Simulation summary

## gaseous SnMe3(NiPr2)⁻, doublet, anion of: (diisopropylamido)trimethyltin
ωB97X-D3(BJ) results
remark: the ion is at best metastable
minimum Sn–C distance between central atom and ligand: 2.190 Å
maximum centre-to-ligand Sn–C distance: 2.296 Å
distance between Sn and N: 2.269 Å
smallest C–Sn–C bond angle: 94 deg
maximum C-Sn-C angle: 100 deg
smallest carbon–tin–nitrogen angle: 91 deg